Compound  Space group  System  experiment  Theory  Surface energy σ [J/m2]
CaH$_{2}$F$_{4}$(010) surface  Fddd, no. 70  7.5 Å film  -  GGA-PBEsol  0.40
monoclinic ZrO$_{2}$(001) surface  -  7.8 Å film  ZrO2 (monoclinic, P21/c): mean surface energy 3.4 J/m² (surface enthalpy, anhydrous surface, averaged over facets, calorimetry on nanoparticles)  GGA-PBEsol  1.45